DFT results

compound	system	method	remark	result
reaction Ni(tmeda)Cl2* → Ni(CH3N(CH2)CH2CH2N(CH3)CH3)Cl2* + H* on Al/Ni-terminated NiAl(110) precovered with 11.0 H per nm²	1.64 nm² cell, tmeda: tetramethylethylenediamine	RPBE//rev-vdW-DF2	may be bound too weakly, as this method favours another spin	activation barrier from the adsorbed reactant 2.04 eV; energy of the transition state less that on the clean surface, both relative to the gas 0.31 eV
HCl-mediated Zr–O bond scission in the ZrO$_{2}$ model cluster Zr(OH)F$_{2}$-OZr(OH)$_{3}$ in water	via initial addition of the incoming ligand to the metal, 1 M etchant as a preformed complex, 3 added explicit waters	ωB97M-V/C-PCM//B3LYP-D4	this method missed its lab check; includes the metal's uptake of water; the metal may hold too few waters; forms with a further bridge, which can be much lower, were left out	Gibbs energy of the reactant complex relative to the separated reactants (25 °C) -144.7 kJ/mol; Gibbs energy of the first transition state relative to the separated reactants (Zr-Cl forms, 25 °C) -123.3 kJ/mol; Gibbs energy of the intermediate relative to the separated reactants (with the bond whole and a new group other than water on the metal, 25 °C) -187.1 kJ/mol; Gibbs energy of the second transition state relative to the separated reactants (Zr-O breaks, 25 °C) -125.4 kJ/mol; Gibbs energy of the product complex relative to the separated reactants (25 °C) -144.9 kJ/mol
Si (Fd-3m) with O on 0.781% of the Si sites (3.9×10²⁰ cm⁻³)	periodic array of neutral dopants, at the undoped r2SCAN lattice, a competing form, site symmetry 3m	r2SCAN	not checked against measurements	energy relative to the preferred form with site symmetry mm2 0.45 eV; mean nearest-neighbor distance of O 2.215 Å; shortest nearest-neighbor distance of O 1.924 Å; longest nearest-neighbor distance of O 3.087 Å; displacement of O from the lattice site 0.73 Å
clean (10-10) surface of GaN	surface Ga atom (bonded to 3 N, and to Cl of the adsorbate; 0.2 Å below the adsorbate-free surface's top heavy atom; one of 3 alike) beside reacted Si2Cl6 (split into Cl4Si2 (on Ga and N) and 2 × Cl (on Ga)), 1.01 nm⁻² coverage	HSE06 ΔSCF on r²SCAN+rVV10 geometries	its lab check passed, but had no case like this; its calibration, in a metal, may not carry over; other products may be lower	core-level Ga 2p3/2 binding energy (from the vacuum level of the adsorbate-free surface, calibrated to one measured line) 1121.99 eV
an O vacancy near the interface of orthorhombic Hf0.5Zr0.5O2(100) on amorphous Al2O3	1.3 Å into the amorphous Al2O3 from interface 1, total charge 0, reaction: the O vacancy + H2 → 2 H on its cations	r2SCAN	one path at one site in one model; the H2 is bound to the site; the reactants have a lower arrangement; not checked against measurements	energy of the initial state relative to the neutral site alone and H2 in the gas 1.44 eV
Hf monomer at an A step (square microfacet) on Cu(111)	-	transition-state theory on PBEsol with r²SCAN+rVV10's prefactor	the same calculation in r2SCAN+rVV10 missed its lab check on barriers; the adatom is metastable, as it's lower once it enters or rearranges the surface; only a scale, as the barrier is under 3 kT	rate per path of hopping on the terrace (25 °C) 1.3e+11 s⁻¹; rate per path of hopping on the terrace (100 °C) 2.1e+11 s⁻¹; rate per path of hopping on the terrace (250 °C) 3.6e+11 s⁻¹; rate per path of hopping on the terrace (400 °C) 4.8e+11 s⁻¹
H$_{3}$PO$_{4}$-mediated In–O bond scission in the In$_{2}$O$_{3}$ model cluster In(OH)$_{2}$(H$_{2}$O)-OIn(OH)$_{2}$(H$_{2}$O) in water	microsolvated by 3 extra waters, 1 mol/L etchant, metal binds the entering ligand first	LC-ωPBE-D3(BJ)/SMD//B3LYP-D4	this method missed its lab check; includes the metal's uptake of water; the metal may hold too few waters; forms with a further bridge, which can be much lower, were left out	Gibbs energy of the product complex relative to the separated reactants (25 °C) -89.2 kJ/mol
CH$_{3}$CH(CH$_{3}$)OH* → CH$_{3}$C(CH$_{3}$)OH* + H* on Rh(111) at an hfac precoverage of 1.3 nm⁻²	1.57 nm² cell, hfac: hexafluoroacetylacetonate	RPBE//rev-vdW-DF2	any barrier to entering the layer is left out	energy of the transition state relative to the gas-phase reactant 1.07 eV
amorphous InGaZnO4 (cooled at 3 K/ps)	O atom (neighbours Ga at 1.81 Å (which has 5 O), Ga at 1.83 Å (3 O), In at 2.17 Å (5 O); 3.46 Å from the defect) at an O vacancy holding one H (charge -1; as H on metal; the missing O was bonded to 3 Ga; nearest metals Ga at 1.7 Å, Ga at 2.0 Å, Ga at 2.2 Å, Ga at 3.0 Å and Zn at 3.3 Å)	LAK ΔSCF on r²SCAN geometries	not checked against measurements; a learned potential made the glass; metals trap two of the electrons, and in HSE06 such forms are almost never as stable as charge +1; without the cell's charged background, about 0.2 eV higher per unit of positive charge	core-level O 1s binding-energy shift (relative to its element's mean in the defect-free film) -0.17 eV
vitreous MgAl$_{2}$O$_{4}$	reaction Mg-O + HF → Mg-F + H-O of one molecule with one Mg-O bond, one reaction site selected for a low transition state, bond length 2.01 Å, 5 O on the attacked Mg, 2 Al and 1 Mg on the leaving O, angles to that bond at O of 98° and 151°	transition-state theory on r²SCAN+rVV10	not checked against measurements; a learned potential made the glass; other bonds change too; the search is unsure in glasses with a metal; the attacked bond doesn't fully break; no tunnelling or back reaction	log10 of the rate per bond in s⁻¹ (in equilibrium with the gas at 1 bar, 400 °C) 8.7; log10 of the rate per bond in s⁻¹ (in equilibrium with the gas at 1 bar, 900 °C) 7.3
magnesium oxide	substitutional Ni on the Mg site, charge +1, spin 1/2, about D4h symmetry, nucleus: Mg with 6 O at 2.07 to 2.31 Å, 4.25 Å from the atom with the most spin, mean of 4 alike	HSE06	the isotropic part lacks core polarization	principal ²⁵Mg hyperfine value (smallest in size) -0.47 MHz; principal ²⁵Mg hyperfine value (middle in size) -0.47 MHz; principal ²⁵Mg hyperfine value (largest in size) -0.64 MHz
hydroxylated wurtzite ZnO(0001) with 5.6×10¹⁴ cm⁻² bridging OH groups	reaction OH* + EtSH → SEt* + H2O (surface group's replacement), periodic surface cell, 1.08 nm²	ωB97M-V//r²SCAN+rVV10	not checked against measurements; a higher saddle may lie on the way; the polar slab has an unscreened field; the product isn't quite the equation's; the saddle covers only a later part of the step; the saddle covers only part of the step	reverse barrier (from the adsorbed products) 0.03 eV